{"formula": "antiferrodistortive SrTiO₃", "case": "silver incorporated on the titanium sublattice (Ag_Ti), charge -3, atom: Ti with 6 O at 1.78 to 2.05 Å, 3.9 Å from the defect", "xc": "r2SCAN ΔSCF", "remark": "such values missed their lab check, which had only other elements", "initial-state Ti 2p binding-energy shift with respect to the pristine crystal [eV]": -0.61}